Calculated properties

r2SCAN run on Zr2In (I4/mmm, No. 139) finished: DOS near E_F (about ±0.2 eV) = 0.965 states/eV per atom, average Fermi velocity = 3.541 10⁵ m/s, direction-averaged Drude plasma frequency = 4.665 eV, intraband plasma frequency ω_p (E ∥ ab) = 4.916 eV, Drude plasma frequency for light polarized along c = 4.117 eV, directionally averaged resistivity–mean free path product = 10.79 10⁻¹⁶ Ω m²
PET-OMat-S (machine-learned potential) run on B1 ZnO, ε_[111] = -0.5%, uniaxial finished: strain energy = 0.174 meV atom⁻¹, uniaxial stress (tension positive) = -1.048 GPa
TASK run on TePI (P3m1, No. 156) finished: directional harmonic mean hole mass ⟨1/m_h*⟩⁻¹ = 0.434 m₀
HSEsol+SOC run on PtSn2 (I4/mcm, No. 140) finished: DOS near E_F (about ±0.2 eV) = 0.364 states/eV per atom
LAK run on Hf2GaN (P6_3/mmc, No. 194) finished: DOS near E_F (about ±0.2 eV) = 0.293 states/eV per atom
PET-MAD-S 1.6 (machine-learned potential) run on Sr2RuCuSi2 (P-4m2, No. 115) finished: second-order elastic constant C44 = 33.16 GPa, Poisson's ratio ν_H in the Hill approximation = 0.162, longitudinal wave velocity of the polycrystalline aggregate = 3.398 km/s, shear sound speed (polycrystalline) = 2.158 km/s, θ_D from the mean sound velocity = 246.0 K
PBEsol run on ScIr2Ga2 (I4/mmm, No. 139) finished: mass per unit volume = 11.32 g/cm3, avg. NN distance r_NN = 2.541 angstrom, lattice parameter along the a axis = 4.130 angstrom, c-axis length = 9.785 angstrom, mean distance between the scandium site and the 16 closest atoms = 3.175 angstrom
LDA run on Ga2As2STe5 (R3m) (remark: doubtful: it includes the strain energy of another functional's geometry) finished: formation energy per atom = -0.12 eV per atom
PBEsol run on Ni3Sn-type Ti3In finished: basal-plane resistivity due to electron-phonon scattering at 300 K = 99.51 μΩ·cm, ρ_ph(300 K) along c = 43.45 μΩ·cm, λ_ep = 0.300, electron MFP at 300 K = 3.933 nm
PET-MAD-S 1.6 (machine-learned potential) run on Pd7In (I4/mmm, No. 139), [100] axis strained by +3%, remaining dimensions unchanged finished: frequency of the lowest Γ-point optical mode (negative values denote imaginary frequencies) = 83.17 cm^-1
LDA run on YZrPSe (R3m, No. 160) finished: formation energy per atom = -1.66 eV per atom
r2SCAN run on ScAuSe2 (R3m, No. 160) finished: frequency of the lowest Γ-point optical mode (negative values denote imaginary frequencies) = -41.50 cm^-1
PBEsol run on LiMgP (R-3m) finished: frequency of the lowest Γ-point optical mode (negative values denote imaginary frequencies) = 140.9 cm^-1, one-third of the trace of the high-frequency dielectric tensor = 6.887, zero-frequency electronic refractive index (directional average) = 2.624
HSE06 run on SrAuPdSi2 (I-4m2, No. 119) finished: formation energy per atom = -0.64 eV per atom
r2SCAN run on PbHg3ZnS5 (R3m) (remark: without LO-TO splitting) finished: highest phonon wavenumber at q = 0 (without LO–TO splitting) = 319 cm^-1
MS0 run on V3Te (Pm-3m) finished: formation energy per atom = -0.13 eV per atom